Calculated properties

1. L21 TiRu₂Ge: DFT-PBEsol (remark: without LO-TO splitting) ω_max(Γ) 246 1/cm